Crystal & Space group & Theory & Mean imaginary dielectric constant ε₂ due to interband transitions at wavelengths of 800 to 2500 nm \\
\hline
Sc4In3Ge & #25 & r2SCAN & 23 \\
Ca2RhGa7 & #115 & r2SCAN & 29 \\
Ni2RhIr2 & P-3m1 & r2SCAN & 88 \\
La2Pt4Ge3P & P-4m2 & r2SCAN & 27 \\
Zr5Fe4Ir & #123 & r2SCAN & 33 \\
Ba2Sn3Bi4 & #2 & r2SCAN+rVV10 & 32 \\
HfIr2Cu & #123 & r2SCAN & 26 \\
NbVB4 & #191 & r2SCAN & 51 \\